Simulation summary

We ran r2SCAN on HSE06 geometries on the F_i–Nb_Hf complex in m-hafnium oxide (charge -1, spin 1/2, about C1 symmetry, nucleus: O with 1 Nb at 2.02 Å and 2 Hf at 2.08 to 2.13 Å, 2.02 Å from the atom with the most spin) and found that its quadrupole coupling eQVzz/h of ¹⁷O is -2.06 MHz and its net spin on the atom (in its Voronoi cell) is 0.021 electrons. When the Y_Zr–Ti_Zr complex in baddeleyite (zirconia) (charge 0, spin 1/2, about C1 symmetry, nucleus: O with 1 Ti at 1.86 Å, 1 Zr at 2.14 Å and 1 Y at 2.47 Å, 2.33 Å from the atom with the most spin) is calculated with r2SCAN on HSE06 geometries (remark: a lower, rearranged state exists), the quadrupole coupling eQVzz/h of ¹⁷O is -3.27 MHz and the net spin on the atom (in its Voronoi cell) is 0.220 electrons.